Calculations on GeBi3SbTe7 (#156) (uniaxial strain ∥ [11-20]: +2.4%) with rev-vdW-DF2 (remark: doubtful: the gap is so narrow that the bands may be inverted) yield a hole conductivity effective mass (directional harmonic mean) of 0.067 mₑ.
Calculations on ordered HgSe0.5Te0.5 (#166) (same cell size and shape as Cd2SeTe) with LDA yield a calculated bandgap of 0.00 eV.
Calculations on RuAl (#198) (same cell size and shape as RuSi) with PET-MAD-S 1.6 (machine-learned potential) yield a bulk modulus B of 222 GPa. Experimentally, unstrained RuAl (Pm-3m) has a bulk modulus of 208 GPa.
With vdW-DF-C09, we obtain for GaBP2 (P3m1) (remark: without LO-TO splitting) a highest-frequency Γ mode without LO–TO splitting of 708 1/cm.